Computed values

gas-phase reaction ZrEt(OMe)3 → ZrEt(OMe)2 + OMe by a collision-limit estimate on CCSD(T)//PBE0-D3(BJ) (remark: not checked against measurements) => log₁₀ of the upper-bound high-pressure-limit rate coefficient in s⁻¹ at 200 °C -36.2, log₁₀ of the upper-bound high-pressure-limit rate coefficient in s⁻¹ at 300 °C -26.5, log₁₀ of the upper-bound high-pressure-limit rate coefficient in s⁻¹ at 400 °C -19.7
gas-phase reaction Ta(NMe2)5 → Ta(NMe2)4 + NMe2 by a collision-limit estimate on ωB97M(2)//PBE0-D3(BJ) (remark: not checked against measurements) => log₁₀ of the upper-bound high-pressure-limit rate coefficient in s⁻¹ at 200 °C -11.5, log₁₀ of the upper-bound high-pressure-limit rate coefficient in s⁻¹ at 300 °C -5.9, log₁₀ of the upper-bound high-pressure-limit rate coefficient in s⁻¹ at 400 °C -2.0
gas-phase reaction CuCl(OH2) → CuCl + H2O by a collision-limit estimate on r2SCAN-D4//PBE0-D3(BJ) (remark: not checked against measurements) => log₁₀ of the upper-bound high-pressure-limit rate coefficient in s⁻¹ at 200 °C 2.1, log₁₀ of the upper-bound high-pressure-limit rate coefficient in s⁻¹ at 300 °C 4.6, log₁₀ of the upper-bound high-pressure-limit rate coefficient in s⁻¹ at 400 °C 6.3
gas-phase reaction Ga(nPr)Cl2 → GaCl2 + nPr by a collision-limit estimate on r2SCAN-D4//PBE0-D3(BJ) (remark: not checked against measurements) => log₁₀ of the upper-bound high-pressure-limit rate coefficient in s⁻¹ at 200 °C -11.0, log₁₀ of the upper-bound high-pressure-limit rate coefficient in s⁻¹ at 300 °C -5.6, log₁₀ of the upper-bound high-pressure-limit rate coefficient in s⁻¹ at 400 °C -1.9
gas-phase reaction SnF4(NHMe2) → SnF4 + HNMe2 by a collision-limit estimate on PBE0-D3(BJ) (remark: not checked against measurements) => log₁₀ of the upper-bound high-pressure-limit rate coefficient in s⁻¹ at 200 °C 3.5, log₁₀ of the upper-bound high-pressure-limit rate coefficient in s⁻¹ at 300 °C 6.1, log₁₀ of the upper-bound high-pressure-limit rate coefficient in s⁻¹ at 400 °C 7.8
the gas-phase reaction [AlCl2(NEtMe)]2 → 2 AlCl2(NEtMe) by a collision-limit estimate on ωB97M-V//PBE0-D3(BJ) (remark: not checked against measurements) => log₁₀ of the upper-bound high-pressure-limit rate coefficient in s⁻¹ at 200 °C -9.4, log₁₀ of the upper-bound high-pressure-limit rate coefficient in s⁻¹ at 300 °C -4.1, log₁₀ of the upper-bound high-pressure-limit rate coefficient in s⁻¹ at 400 °C -0.3
gas-phase reaction [Al(nPr)3]2 → 2 Al(nPr)3 by a collision-limit estimate on r2SCAN-D4//PBE0-D3(BJ) (remark: not checked against measurements) => log₁₀ of the upper-bound high-pressure-limit rate coefficient in s⁻¹ at 200 °C 9.5, log₁₀ of the upper-bound high-pressure-limit rate coefficient in s⁻¹ at 300 °C 11.2, log₁₀ of the upper-bound high-pressure-limit rate coefficient in s⁻¹ at 400 °C 12.4
the gas-phase reaction GeF4(OH2) → GeF4 + H2O by a collision-limit estimate on PBE0-D3(BJ) (remark: not checked against measurements; at the collision or kT/h limit) => log₁₀ of the upper-bound high-pressure-limit rate coefficient in s⁻¹ at 200 °C 13.0, log₁₀ of the upper-bound high-pressure-limit rate coefficient in s⁻¹ at 300 °C 13.1
gas-phase reaction ScCp2H → ScCp2 + H by a collision-limit estimate on CCSD(T)//PBE0-D3(BJ) (remark: not checked against measurements) => log₁₀ of the upper-bound high-pressure-limit rate coefficient in s⁻¹ at 200 °C -15.9, log₁₀ of the upper-bound high-pressure-limit rate coefficient in s⁻¹ at 300 °C -10.2, log₁₀ of the upper-bound high-pressure-limit rate coefficient in s⁻¹ at 400 °C -6.3
gas-phase reaction SnHBr3 → SnHBr2 + Br by a collision-limit estimate on r2SCAN-D4//PBE0-D3(BJ) (remark: not checked against measurements) => log₁₀ of the upper-bound high-pressure-limit rate coefficient in s⁻¹ at 200 °C -15.8, log₁₀ of the upper-bound high-pressure-limit rate coefficient in s⁻¹ at 300 °C -10.0, log₁₀ of the upper-bound high-pressure-limit rate coefficient in s⁻¹ at 400 °C -5.9
gas-phase reaction GeI4 → GeI3 + I by a collision-limit estimate on r2SCAN-D4//PBE0-D3(BJ) (remark: not checked against measurements) => log₁₀ of the upper-bound high-pressure-limit rate coefficient in s⁻¹ at 200 °C -4.6, log₁₀ of the upper-bound high-pressure-limit rate coefficient in s⁻¹ at 300 °C -0.7, log₁₀ of the upper-bound high-pressure-limit rate coefficient in s⁻¹ at 400 °C 2.1
gas-phase reaction Hf(nBu)(NMe2)3 → Hf(NMe2)3 + nBu by a collision-limit estimate on ωB97M-V//PBE0-D3(BJ) (remark: not checked against measurements) => log₁₀ of the upper-bound high-pressure-limit rate coefficient in s⁻¹ at 200 °C -15.4, log₁₀ of the upper-bound high-pressure-limit rate coefficient in s⁻¹ at 300 °C -9.1, log₁₀ of the upper-bound high-pressure-limit rate coefficient in s⁻¹ at 400 °C -4.7
the gas-phase reaction FeBr → Fe + Br by a collision-limit estimate on PBE0-D3(BJ) (remark: not checked against measurements; a ground state's spin is unsure) => log₁₀ of the upper-bound high-pressure-limit rate coefficient in s⁻¹ at 200 °C -17.0, log₁₀ of the upper-bound high-pressure-limit rate coefficient in s⁻¹ at 300 °C -11.4, log₁₀ of the upper-bound high-pressure-limit rate coefficient in s⁻¹ at 400 °C -7.5
the gas-phase reaction HfCl3(NEt2) → HfCl2(NEt2) + Cl by a collision-limit estimate on ωB97M-V//PBE0-D3(BJ) (remark: not checked against measurements) => log₁₀ of the upper-bound high-pressure-limit rate coefficient in s⁻¹ at 200 °C -39.7, log₁₀ of the upper-bound high-pressure-limit rate coefficient in s⁻¹ at 300 °C -29.8, log₁₀ of the upper-bound high-pressure-limit rate coefficient in s⁻¹ at 400 °C -22.8
gas-phase reaction MnCp(CO)2(CNMe) → MnCp(CO)(CNMe) + CO, CNMe: methyl isocyanide by a collision-limit estimate on CCSD(T)//PBE0-D3(BJ) (remark: not checked against measurements) => log₁₀ of the upper-bound high-pressure-limit rate coefficient in s⁻¹ at 200 °C -3.9, log₁₀ of the upper-bound high-pressure-limit rate coefficient in s⁻¹ at 300 °C 0.2, log₁₀ of the upper-bound high-pressure-limit rate coefficient in s⁻¹ at 400 °C 3.1
gas-phase reaction RuCp2 → RuCp + Cp by a collision-limit estimate on r2SCAN-D4//PBE0-D3(BJ) (remark: not checked against measurements) => log₁₀ of the upper-bound high-pressure-limit rate coefficient in s⁻¹ at 200 °C -41.4, log₁₀ of the upper-bound high-pressure-limit rate coefficient in s⁻¹ at 300 °C -30.3, log₁₀ of the upper-bound high-pressure-limit rate coefficient in s⁻¹ at 400 °C -22.5
gas-phase reaction [Cu(OtBu)]2 → 2 Cu(OtBu) by a collision-limit estimate on CCSD(T)//PBE0-D3(BJ) (remark: not checked against measurements) => log₁₀ of the upper-bound high-pressure-limit rate coefficient in s⁻¹ at 200 °C -8.9, log₁₀ of the upper-bound high-pressure-limit rate coefficient in s⁻¹ at 300 °C -3.9, log₁₀ of the upper-bound high-pressure-limit rate coefficient in s⁻¹ at 400 °C -0.5
the gas-phase reaction Ga(EtCp)3 → Ga(EtCp)2 + EtCp by a collision-limit estimate on ωB97M-V//PBE0-D3(BJ) (remark: not checked against measurements) => log₁₀ of the upper-bound high-pressure-limit rate coefficient in s⁻¹ at 200 °C -6.4, log₁₀ of the upper-bound high-pressure-limit rate coefficient in s⁻¹ at 300 °C -1.4, log₁₀ of the upper-bound high-pressure-limit rate coefficient in s⁻¹ at 400 °C 2.0
gas-phase reaction PtF3 → PtF2 + F by a collision-limit estimate on r2SCAN-D4//PBE0-D3(BJ) (remark: not checked against measurements; spin-orbit coupling is treated only roughly) => log₁₀ of the upper-bound high-pressure-limit rate coefficient in s⁻¹ at 200 °C -10.7, log₁₀ of the upper-bound high-pressure-limit rate coefficient in s⁻¹ at 300 °C -6.1, log₁₀ of the upper-bound high-pressure-limit rate coefficient in s⁻¹ at 400 °C -2.9
the gas-phase reaction AlMe3(NCMe) → AlMe3 + MeCN, NCMe: acetonitrile by a collision-limit estimate on CCSD(T)//PBE0-D3(BJ) (remark: not checked against measurements) => log₁₀ of the upper-bound high-pressure-limit rate coefficient in s⁻¹ at 200 °C 9.9, log₁₀ of the upper-bound high-pressure-limit rate coefficient in s⁻¹ at 300 °C 11.2, log₁₀ of the upper-bound high-pressure-limit rate coefficient in s⁻¹ at 400 °C 12.1
gas-phase reaction [RhCl(cod)]2 → 2 RhCl(cod), cod: 1,5-cyclooctadiene by a collision-limit estimate on PBE0-D3(BJ) (remark: not checked against measurements) => log₁₀ of the upper-bound high-pressure-limit rate coefficient in s⁻¹ at 200 °C -4.2, log₁₀ of the upper-bound high-pressure-limit rate coefficient in s⁻¹ at 300 °C 0.1, log₁₀ of the upper-bound high-pressure-limit rate coefficient in s⁻¹ at 400 °C 3.2
gas-phase reaction BH2(NCO) → BH2 + NCO by a collision-limit estimate on ωB97M(2)//PBE0-D3(BJ) (remark: not checked against measurements) => log₁₀ of the upper-bound high-pressure-limit rate coefficient in s⁻¹ at 200 °C -46.1, log₁₀ of the upper-bound high-pressure-limit rate coefficient in s⁻¹ at 300 °C -34.9, log₁₀ of the upper-bound high-pressure-limit rate coefficient in s⁻¹ at 400 °C -27.1
the gas-phase reaction AlMe2(NCO) → AlMe2 + NCO by a collision-limit estimate on PBE0-D3(BJ) (remark: not checked against measurements) => log₁₀ of the upper-bound high-pressure-limit rate coefficient in s⁻¹ at 200 °C -38.6, log₁₀ of the upper-bound high-pressure-limit rate coefficient in s⁻¹ at 300 °C -28.7, log₁₀ of the upper-bound high-pressure-limit rate coefficient in s⁻¹ at 400 °C -21.7
gas-phase reaction AlCl2(OPh) → AlCl2 + OPh by a collision-limit estimate on r2SCAN-D4//PBE0-D3(BJ) (remark: not checked against measurements) => log₁₀ of the upper-bound high-pressure-limit rate coefficient in s⁻¹ at 200 °C -22.5, log₁₀ of the upper-bound high-pressure-limit rate coefficient in s⁻¹ at 300 °C -15.3, log₁₀ of the upper-bound high-pressure-limit rate coefficient in s⁻¹ at 400 °C -10.2